DFT-LDA gives Sb<sub>4</sub>S<sub>3</sub> (space group R-3m) a N(E) within ~0.4 eV of E<sub>F</sub> of 0.112 states/eV per atom.

HSE06 hybrid DFT predicts that SiGe (space group P-6m2) has a volume of 21.3 A^3/atom.

optPBE-vdW predicts that C15 ScNi<sub>2</sub> has a N(E) within ~0.2 eV of E<sub>F</sub> of 0.749 states/eV per atom.

WC gives PbCd2SSe2 (space group Imm2) a computed direct band gap of 0.983 eV.

HSEsol gives Na2ThSb2 (space group P-3m1) a computed band gap of 1.14 eV.

DFT (PBEsol) gives titanium orthosilicate (space group Pmmm) a volume of 9.2 A^3/atom.

r2SCAN meta-GGA predicts that Ta<sub>2</sub>CrOs (space group P4/mmm) has a ρ of 16.43 g cm⁻³, an average nearest-neighbor distance ⟨d<sub>NN</sub>⟩ of 2.688 Å, a unit cell dimension a of 3.118 Å, a c of 6.282 Å and an average Os-site bond length (8 nearest neighbors) of 2.746 Å.

r2SCAN meta-GGA gives Ga4Sb3N (space group Pm-3m) a formation enthalpy of 0.54 eV/atom.

rev-vdW-DF2 predicts that PF3 (space group P63) (at 1 GPa) has a unit cell dimension a of 5.533 Å, a c of 4.760 Å, a ρ of 2.315 g cm⁻³, an average nearest-neighbor distance ⟨d<sub>NN</sub>⟩ of 1.610 Å, a shortest P–X distance (X in the first shell) of 1.610 Å and a longest P bond length in the first coordination shell of 1.610 Å.

SevenNet-l3i5 (machine-learned potential) gives NiPd<sub>3</sub>Ge<sub>4</sub> (space group Pm) a bulk modulus B<sub>0</sub> of 122 GPa.

DFT (PBEsol) predicts that Y<sub>2</sub>TiNiSi<sub>2</sub> (space group P-4m2) has a magnetization M of 0.15 Bohr magnetons per atom.

HSE06+D3(BJ) predicts that C<sub>2</sub>N<sub>4</sub>O<sub>4</sub>S<sub>3</sub> (space group C2/c) (external pressure of 3 GPa) has a computed band gap of 2.50 eV.

DFT-LDA gives MnFe<sub>3</sub>PtNi (space group Pm) a magnetization M of 1.35 Bohr magnetons per atom.

WC gives Fe<sub>2</sub>MnPd (space group Fm-3m) a magnetization M of 2.36 Bohr magnetons per atom.

HSE06 hybrid DFT predicts that AuOF (space group C2/m) has a N(E) within ~0.2 eV of E<sub>F</sub> of 0.434 states/eV per atom.

DFT-LDA gives Ir<sub>2</sub>Sn (space group Pnma) a formation enthalpy of 0.00 eV/atom.

DFT (PBEsol) gives MnCoNi<sub>6</sub> (space group Pmm2) (uniaxially strained by +1.5% along [001], zero transverse strain) an average nearest-neighbor distance ⟨d<sub>NN</sub>⟩ of 2.440 Å, a shortest Co–X distance (X in the first shell) of 2.451 Å and a longest Co bond length in the first coordination shell of 2.492 Å.

PET-MAD-S 1.6 (machine-learned potential) predicts that ZrTiSi2 (space group Pmm2) has a lowest Γ-point phonon frequency excluding acoustic modes (imaginary reported as negative) of -87.12 1/cm.

PET-OMat-S (machine-learned potential) gives Mn<sub>2</sub>FePdNi<sub>2</sub> (space group P3m1) (remark: without LO-TO splitting) a top zone-centre optical mode of 255 1/cm.

HSE06 hybrid DFT predicts that WCo<sub>4</sub>Rh<sub>4</sub> (space group Cm) has a N(E) within ~0.2 eV of E<sub>F</sub> of 0.428 states/eV per atom, a spin polarisation in the vicinity of the Fermi level of -29.74 % and a largest single-site spin moment (m<sub>max</sub>) of 2.226 μB.

r2SCAN meta-GGA gives Mn<sub>5</sub>Co (space group P-62m) a N(E) within ~0.2 eV of E<sub>F</sub> of 1.198 states/eV per atom.

DFT (PBEsol) predicts that In2HfSiO7 (space group Cm) has a volume of 13.5 A^3/atom.

PBEsol+DMFT gives Co<sub>2</sub>Pd<sub>3</sub>Ni<sub>2</sub> (space group R3m) a largest persistent d-electron local moment in the paramagnet of 1.846 μB and a largest instantaneous d-electron local moment of 1.987 μB.

DFT (PBEsol) predicts that Ga<sub>4</sub>Al<sub>2</sub>As<sub>3</sub>Sb<sub>3</sub> (space group P3m1) has a volume of 25.8 A^3/atom.

DFT (PBEsol) predicts that Cs<sub>2</sub>AgAuTe<sub>2</sub> (space group P-6m2) has an elastic stiffness constant C<sub>44</sub> of 11.79 GPa, a ν<sub>VRH</sub> of 0.287, a polycrystalline P-wave velocity of 2.760 km/s, a shear sound speed (polycrystalline) of 1.509 km/s and a θ<sub>D</sub> from elastic constants of 152.1 K.

OFR2 gives Ta5RuGe2 (space group P-4m2) a N(E) within ~0.2 eV of E<sub>F</sub> of 0.428 states/eV per atom.

HSE06+D3 predicts that C<sub>4</sub>H<sub>10</sub>Cl<sub>2</sub>N<sub>10</sub>Zn (space group C2/c) (+3.6% biaxial strain parallel to (001)) (remark: doubtful) has a conduction-band effective mass of 5.87 mₑ.

DFT (PBEsol) predicts that Cd<sub>5</sub>CrNi<sub>2</sub>O<sub>8</sub> (space group P4/mmm) has a bulk modulus B<sub>0</sub> of 146 GPa.

r²SCAN-L predicts that BeZrIrAl (space group P-43m) has a N(E) within ~0.4 eV of E<sub>F</sub> of 0.512 states/eV per atom.

HSE06 hybrid DFT gives RbFeGaF<sub>6</sub> (space group P312) (under +1.2% shear between [0001] and [1-100]) (remark: doubtful: the cells may differ in a second way, such as a distortion that only some of them made, so their differences needn't come from the stated change) a computed band gap of 3.56 eV.

r2SCAN meta-GGA gives MnAu<sub>9</sub>Cu<sub>2</sub> (space group P4/mmm) (external pressure of 15 GPa) a relative volume change of -7.697 %.

HSE06 hybrid DFT predicts that Ta<sub>7</sub>Pd<sub>6</sub> (space group R-3m) has a formation enthalpy of -0.26 eV/atom.